Within scalar-relativistic MP2, an isolated pair of neutral Cl and Ba atoms (lowest electronic state found, head-on collision, by centre-of-mass energy) (remark: not checked against measurements) is found to have a distance of closest approach at 1000 eV of 0.593 angstrom and a distance of closest approach at 3000 eV of 0.4019 angstrom.

an isolated pair of neutral S and Rh atoms (lowest electronic state found, head-on collision, by centre-of-mass energy) was studied in scalar-relativistic Hartree-Fock (remark: not checked against measurements), where its distance of closest approach at 1000 eV equals 0.548 angstrom and its distance of closest approach at 3000 eV equals 0.3749 angstrom.

the iodine–mercury neutral-atom pair in isolation (head-on approach along the lowest potential curve found, at the stated c.m. energy) was studied in scalar-relativistic LDA (remark: not checked against measurements), where its distance of closest approach at 1000 eV equals 0.778 angstrom and its distance of closest approach at 3000 eV equals 0.572 angstrom.

Within scalar-relativistic MP2, the bromine–bismuth neutral-atom pair in isolation (head-on approach along the lowest potential curve found, at the stated c.m. energy) (remark: not checked against measurements; lacks spin-orbit coupling, which matters here) is found to have a distance of closest approach at 1 eV of 2.036 angstrom, a distance of closest approach at 3 eV of 1.945 angstrom, a distance of closest approach at 10 eV of 1.765 angstrom, a distance of closest approach at 30 eV of 1.530 angstrom and a distance of closest approach at 100 eV of 1.232 angstrom.

the selenium–palladium neutral-atom pair in isolation (head-on approach along the lowest potential curve found, at the stated c.m. energy) was studied in scalar-relativistic CCSD(T) (remark: not checked against measurements), where its distance of closest approach at 1000 eV equals 0.640 angstrom and its distance of closest approach at 3000 eV equals 0.4609 angstrom.

an isolated pair of neutral Nb and Ta atoms (lowest electronic state found, head-on collision, by centre-of-mass energy) was studied in scalar-relativistic MP2 (remark: not checked against measurements; lacks spin-orbit coupling, which matters here; far from CCSD(T), as second order isn't enough), where its distance of closest approach at 1 eV equals 1.600 angstrom, its distance of closest approach at 3 eV equals 1.567 angstrom, its distance of closest approach at 10 eV equals 1.484 angstrom and its distance of closest approach at 30 eV equals 1.347 angstrom.

Within scalar-relativistic PBE0, the rhodium–barium neutral-atom pair in isolation (head-on approach along the lowest potential curve found, at the stated c.m. energy) (remark: not checked against measurements) is found to have a distance of closest approach at 1000 eV of 0.720 angstrom and a distance of closest approach at 3000 eV of 0.521 angstrom.

the indium–cesium neutral-atom pair in isolation (head-on approach along the lowest potential curve found, at the stated c.m. energy) was studied in scalar-relativistic MP2 (remark: not checked against measurements), where its distance of closest approach at 1000 eV equals 0.741 angstrom and its distance of closest approach at 3000 eV equals 0.533 angstrom.

Within scalar-relativistic PBE0, the helium–copper neutral-atom pair in isolation (head-on approach along the lowest potential curve found, at the stated c.m. energy) (remark: not checked against measurements) is found to have a distance of closest approach at 1000 eV of 0.223 angstrom and a distance of closest approach at 3000 eV of 0.1238 angstrom.

the lithium–osmium neutral-atom pair in isolation (head-on approach along the lowest potential curve found, at the stated c.m. energy) was studied in scalar-relativistic r2SCAN (remark: not checked against measurements; lacks spin-orbit coupling, which matters here), where its distance of closest approach at 1 eV equals 1.599 angstrom, its distance of closest approach at 3 eV equals 1.459 angstrom, its distance of closest approach at 10 eV equals 1.215 angstrom, its distance of closest approach at 30 eV equals 0.979 angstrom and its distance of closest approach at 100 eV equals 0.738 angstrom.

the lithium–indium neutral-atom pair in isolation (head-on approach along the lowest potential curve found, at the stated c.m. energy) was studied in scalar-relativistic LDA (remark: not checked against measurements), where its distance of closest approach at 1 eV equals 1.827 angstrom, its distance of closest approach at 3 eV equals 1.600 angstrom, its distance of closest approach at 10 eV equals 1.291 angstrom, its distance of closest approach at 30 eV equals 1.013 angstrom, its distance of closest approach at 100 eV equals 0.745 angstrom and its distance of closest approach at 300 eV equals 0.518 angstrom.

the magnesium–rubidium neutral-atom pair in isolation (head-on approach along the lowest potential curve found, at the stated c.m. energy) was studied in scalar-relativistic Hartree-Fock (remark: not checked against measurements), where its distance of closest approach at 1 eV equals 2.917 angstrom, its distance of closest approach at 3 eV equals 2.335 angstrom, its distance of closest approach at 10 eV equals 1.739 angstrom, its distance of closest approach at 30 eV equals 1.360 angstrom, its distance of closest approach at 100 eV equals 0.990 angstrom and its distance of closest approach at 300 eV equals 0.716 angstrom.

Within scalar-relativistic Hartree-Fock, the sulfur–yttrium neutral-atom pair in isolation (head-on approach along the lowest potential curve found, at the stated c.m. energy) (remark: not checked against measurements) is found to have a distance of closest approach at 1000 eV of 0.532 angstrom and a distance of closest approach at 3000 eV of 0.3575 angstrom.

Within scalar-relativistic r2SCAN, the tungsten–iridium neutral-atom pair in isolation (head-on approach along the lowest potential curve found, at the stated c.m. energy) (remark: not checked against measurements; lacks spin-orbit coupling, which matters here) is found to have a distance of closest approach at 1 eV of 1.717 angstrom, a distance of closest approach at 3 eV of 1.675 angstrom, a distance of closest approach at 10 eV of 1.574 angstrom, a distance of closest approach at 30 eV of 1.421 angstrom and a distance of closest approach at 100 eV of 1.205 angstrom.

the calcium–zirconium neutral-atom pair in isolation (head-on approach along the lowest potential curve found, at the stated c.m. energy) was studied in scalar-relativistic PBE0 (remark: not checked against measurements), where its distance of closest approach at 1 eV equals 2.128 angstrom, its distance of closest approach at 3 eV equals 1.907 angstrom, its distance of closest approach at 10 eV equals 1.626 angstrom, its distance of closest approach at 30 eV equals 1.360 angstrom, its distance of closest approach at 100 eV equals 1.064 angstrom and its distance of closest approach at 300 eV equals 0.814 angstrom.

the calcium–tungsten neutral-atom pair in isolation (head-on approach along the lowest potential curve found, at the stated c.m. energy) was studied in scalar-relativistic CCSD(T) (remark: not checked against measurements), where its distance of closest approach at 300 eV equals 0.842 angstrom and its distance of closest approach at 1000 eV equals 0.612 angstrom.